{"formula": "a-InGaO (In:Ga = 3:1)", "case": "O atom (bonded to 2 In and 2 Ga; 3.30 Å from the defect) at interstitial H (charge +1; as a hydroxyl; nearest metals Ga at 2.5 Å, In at 2.6 Å, In at 2.9 Å, In at 3.0 Å and In at 3.1 Å)", "xc": "r2SCAN", "remark": "such values missed their lab check; a learned potential made the glass", "¹⁷O QCC (C_Q) [MHz]": -3.65, "quadrupolar asymmetry parameter ηQ": 0.49}
{"formula": "α-GaN", "case": "complex of a boron substitutional on gallium and a scandium substitutional on gallium, charge +1, spin 1/2, about Cs symmetry, nucleus: Ga with 4 N at 1.94 to 1.95 Å, 3.49 Å from the atom with the most spin", "xc": "HSE06", "remark": "the isotropic part lacks core polarization", "⁶⁹Ga principal hyperfine coupling constant (smallest in magnitude) [MHz]": -8.08, "intermediate-magnitude principal value of the ⁶⁹Ga hyperfine tensor [MHz]": -9.30, "gallium-69 hyperfine parameter along the principal axis of strongest coupling [MHz]": -9.65}